Compound  Method  Result
O adsorbed on monolayer Pt on Ir(111)  HSE06 (our DFT code, free layers: 2, k points: 12, layers: 4, vacuum ang: 18)  ΔE$_{ads}$(O, θ = 1/4 ML) -0.453 eV; adsorption energy of oxygen on increasing the coverage from 1/4 to 1/2 ML -0.0152 eV; adsorption energy E$_{ads}$ of the O added between 1/2 and 1 ML 1.35 eV; Δφ(θ = 1/4 ML) 0.50 eV
B hopping along Si⁰-Ge(for Si²⁺)-O at a Si(001)/SiO2 interface, model A (entry 32: Si-Si 2.36 Å, Si-O-Si 142°) at -5.0% strain  PET-MAD (a learned potential)  formation energy referenced to the atom in crystalline Si 3.36 eV; reaction energy of the hop -1.03 eV
Σ11(113) Rh GB with P inserted interstitially at position 2  PET-MAD (a learned potential)  E$_{seg}$ per defect -0.926 eV; grain-boundary energy γ$_{GB}$ -0.808 J/m²; excess volume per unit grain boundary area 1.17 Å
Σ19(331) grain boundary in Co, second form, with S in hole 1 and B in hole 2  PET-OMATPES (a learned potential)  E$_{seg}$ per defect -2.00 eV; grain-boundary energy γ$_{GB}$ -0.747 J/m²; excess volume per unit grain boundary area 0.688 Å
radon diffusion via O-Si⁴⁺-O around site 60 in amorphous SiO$_2$ model A (Si-O-Si bond angles of 133° and 140°)  PET-MAD (a learned potential)  formation energy referenced to the atom in crystalline Si -6.38 eV; reaction energy of the hop 0.904 eV
Ge jump along Si(0)–C–O with C in place of Si(II) at the SiO$_2$/Si(001) interface (model B, entry 12, d(Si–Si) = 2.34 Å, θ(Si–O–Si) = 138°, strain ε = +4.0%)  HSE06 (VASP, on relaxed structures)  formation energy referenced to the atom in crystalline Si 2.81 eV; reaction energy of the hop -2.95 eV
oxygen on a monolayer of Pt on Au(111) at +2% strain  the mean of r2SCAN and BEEF-vdW  ΔE$_{ads}$(O, θ = 1/4 ML) -1.73 eV; adsorption energy of oxygen on increasing the coverage from 1/4 to 1/2 ML -1.19 eV; adsorption energy E$_{ads}$ of the O added between 1/2 and 1 ML 0.0966 eV; ν(O–surface) at 1/4 ML coverage 348 cm^-1; ΔE$_{swap}$ of the top two layers with O adsorbed 0.40 eV/atom
Ga for Ge in the film (site 11, with 8 Ti and 1 Ge as neighbours) at a contact of amorphous Ti0.50Ge0.50 on Ge, sample 1  a tunnelling model on HSE06 + spin-orbit coupling  log10(ρc [Ω·cm²]) -9.00
oxygen adsorbed on Ru(0001) after dosing 1 L O$_2$ at 350 K  kinetic Monte Carlo on the mean of r2SCAN and BEEF-vdW  oxygen surface coverage 0.12 ML
Si hopping along Si²⁺-O-Si²⁺ at a Si(001)/SiO2 interface, model A (across 7: Si-O-Si 138°)  PET-MAD (a learned potential)  formation energy referenced to the atom in crystalline Si 2.73 eV; reaction energy of the hop 0.00476 eV
O on Ir(111) under -2% strain  BEEF-vdW (VASP)  ΔE$_{ads}$(O, θ = 1/4 ML) -1.38 eV; adsorption energy of oxygen on increasing the coverage from 1/4 to 1/2 ML -1.02 eV; adsorption energy E$_{ads}$ of the O added between 1/2 and 1 ML 0.0446 eV; Δφ(θ = 1/4 ML) 0.56 eV; ν(O–surface) at 1/4 ML coverage 487 cm^-1
O/Mg(1 ML)/Hf(0001) (ε = -2.5%)  PET-MAD (a learned potential)  ΔE$_{ads}$(O, θ = 1/4 ML) -5.31 eV; adsorption energy of oxygen on increasing the coverage from 1/4 to 1/2 ML -6.24 eV; adsorption energy E$_{ads}$ of the O added between 1/2 and 1 ML -5.34 eV; ν(O–surface) at 1/4 ML coverage 311 cm^-1
a-Ni$_{0.50}$Si$_{0.50}$/Si (contact sample 1, dopant: B_Si, plane 3, site 2, NN: 4 Si)  HSE06 + spin-orbit coupling  E$_{seg}$ relative to the bulk -0.543 eV; change in n-type Schottky barrier height 0.398 eV
Σ5(210) copper grain boundary with silicon segregated to interstitial site 1 in a 2-fold supercell  PET-MAD (a learned potential)  E$_{seg}$ per defect -0.333 eV; grain-boundary energy γ$_{GB}$ 0.785 J/m²; excess volume per unit grain boundary area 0.717 Å
sample 4 of the contact of amorphous Ti$_{0.50}$(Si,Ge)0.50 on Si$_{0.5}$Ge$_{0.5}$ with Ge replaced by P at plane 3, site 4 (3 Ge and 1 Si neighbours)  a tunnelling model on HSE06 (our DFT code, unrelaxed)  log10(ρc [Ω·cm²]) -9.31
(10$\bar{1}$1) GB in Ru with O occupying interstitial sites 2 and 3 and substituting for Ru at the compressed site (4× supercell)  LDA (SIESTA, on a learned potential's structure, single-ζ)  specific resistance 0.6114 fΩ m²
In impurity with 3 germanium and 3 silicon neighbors in a cavity of the amorphous Ti$_{0.50}$(Si,Ge)0.50 overlayer contacting the Si$_{0.5}$Ge$_{0.5}$ substrate (site 3 of sample 11)  PET-MAD (a learned potential, unrelaxed)  E$_{seg}$ relative to the bulk 0.194 eV
oxygen on a monolayer of Ru on Re(0001)  PET-MAD (a learned potential)  ΔE$_{ads}$(O, θ = 1/4 ML) -3.61 eV; adsorption energy of oxygen on increasing the coverage from 1/4 to 1/2 ML -3.37 eV; adsorption energy E$_{ads}$ of the O added between 1/2 and 1 ML -2.34 eV; ν(O–surface) at 1/4 ML coverage 491 cm^-1
wide sample 5 of the Si/amorphous Ti$_{0.50}$Si$_{0.50}$ junction with Si replaced by In at site 1 of the film (coordination shell of 3 Ti and 3 Si)  r2SCAN (VASP, unrelaxed, spin orbit: False)  E$_{seg}$ relative to the bulk -0.713 eV; change in n-type Schottky barrier height 0.0179 eV
(10$\bar{1}$4) GB in Ru with B inserted in interstice 1  PET-MAD (a learned potential)  E$_{seg}$ per defect -2.05 eV; grain-boundary energy γ$_{GB}$ 0.363 J/m²; excess volume per unit grain boundary area 0.389 Å
N hopping along C(for Si⁰)-Ge(for Si³⁺)-S(for O) at a rough Si(001)/SiO2 interface (entry 19: Si-Si 2.35 Å, Si-O-Si 140°)  PET-MAD (a learned potential)  formation energy referenced to the atom in crystalline Si -0.377 eV; activation energy for migration 1.58 eV
Σ5(210) grain boundary of Rh doped interstitially with O at site 1  r2SCAN (CP2K, on a learned potential's structure)  specific resistance 0.7711 fΩ m²
Σ9(114) grain boundary in Mo with C at interstitial sites 1 and 3 and a vacancy at the loose site in a 2-fold supercell  r2SCAN  E$_{seg}$ per defect -1.31 eV; grain-boundary energy γ$_{GB}$ 1.78 J/m²; excess volume per unit grain boundary area 0.781 Å; specific resistance 1.161 fΩ m²
platinum jump along Si(IV)-O-Si(IV) in amorphous SiO$_2$ model A with net charge +1 (across bridge 18, Si-O-Si bond angle of 132°)  PET-MAD (a learned potential)  reaction energy of the hop 0.421 eV; activation energy for migration 0.897 eV